First-principles data

formula	system	functional	remark	mean ICOHP in the starting surface of the rhodium–rhodium back bonds that remain intact, surface Rh subsequently bonded to 2 added Cl [eV]	average back-bond ICOHP to Rh after surface modification (unbroken bonds, surface Rh with 2 added Cl) [eV]
Rh(100) + 7.0 Cl/nm² (adsorbed on the bare surface)	periodic surface cell, 1.15 nm² in area	r2SCAN+rVV10	from a provisional projection; its electronic state is in doubt; r2SCAN+rVV10's magnetism here may be an artefact	-1.33	-1.19